At the DD-PBE0 on HSE06 geometries level, a vacancy of Ga next to a vacancy of N in wurtzite GaN (space group P63mc) (charge -1, spin 1/2, about C1 symmetry, nucleus: N with 4 Ga at 1.95 to 1.96 Å, 2.98 Å from the atom with the most spin) shows a ¹⁴N isotropic hyperfine coupling constant of 4.42 MHz, a ¹⁴N anisotropic hyperfine constant b (A∥ = a + 2b) of 2.18 MHz, an e²Qq/h (¹⁴N) of -0.09 MHz and a Voronoi atomic spin population ρ of 0.038 electrons.
At the r²SCAN on HSE06 geometries level, a vacancy of Si in β-Si3N4 (space group P63/m) (charge 0, spin 1, about Cs symmetry, nucleus: N with 2 Si at 1.70 to 1.71 Å, with the most spin, mean of 2 alike) (remark: in a test radical the isotropic part was over 25% off the all-electron value) shows a ¹⁴N isotropic hyperfine coupling constant of 22.6 MHz and a ¹⁴N anisotropic hyperfine constant b (A∥ = a + 2b) of 17.8 MHz.
According to PBEsol on HSE06 geometries, Si_N in w-AlN (charge 0, spin 1/2, about C1 symmetry, nucleus: N with 4 Al at 1.87 to 1.89 Å, 3.13 Å from the atom with the most spin) has a ¹⁴N isotropic hyperfine coupling constant of 3.58 MHz, a ¹⁴N anisotropic hyperfine constant b (A∥ = a + 2b) of 1.47 MHz, an e²Qq/h (¹⁴N) of -0.50 MHz and a Voronoi atomic spin population ρ of 0.029 electrons.